DFT results

crystal & system & theory & remark & result \\
\hline
amorphous Ga-Zn-O with Ga:Zn = 5:1 & O atom (bonded to 3 Ga at 1.82 to 1.99 Å), defect-free, quenched sample 6 & LAK on r2SCAN geometries & such values missed their lab check; a learned potential made the glass; the sign means little, as η is near 1 & ¹⁷O NMR quadrupolar coupling parameter C_Q -3.99 MHz \\
amorphous In-Zn oxide (In:Zn = 1:2) & O atom (bonded to 2 In and 2 Zn; 3.27 Å from the defect) at interstitial H (charge -1; as H on metal; nearest metals Zn at 1.8 Å, In at 2.0 Å, In at 2.1 Å, Zn at 2.9 Å and Zn at 2.9 Å) & r2SCAN & such values missed their lab check; a learned potential made the glass; usually not the lowest form at this charge; includes a lasting rearrangement of the glass & ¹⁷O NMR quadrupolar coupling parameter C_Q 1.68 MHz; EFG asymmetry parameter η 0.23 \\
amorphous In-Ga-O with In:Ga = 1:5 & O atom (bonded to 1 In and 2 Ga at 1.85 to 2.25 Å), defect-free, quenched sample 4 & r2SCAN with semicore states & such values missed their lab check; a learned potential made the glass & ¹⁷O NMR quadrupolar coupling parameter C_Q 3.63 MHz \\
amorphous In-Ga-Zn-O (In:Ga:Zn = 2:1:3) & O atom (bonded to 2 In, 1 Ga and 1 Zn; 3.16 Å from the defect) at an O vacancy (charge +2; the missing O was bonded to 3 In and 1 Zn; nearest metals In at 2.1 Å, In at 2.4 Å, In at 2.7 Å, Zn at 2.8 Å and Zn at 3.4 Å) & HSE06 on r2SCAN geometries & such values missed their lab check; a learned potential made the glass; includes a lasting rearrangement of the glass & ¹⁷O NMR quadrupolar coupling parameter C_Q 1.81 MHz \\
amorphous In-Zn-O with In:Zn = 2:1 & O atom (bonded to 3 In and 1 Zn at 2.03 to 2.48 Å), defect-free, quenched sample 8 & LAK on r2SCAN geometries & such values missed their lab check; a learned potential made the glass & ¹⁷O NMR quadrupolar coupling parameter C_Q 2.29 MHz \\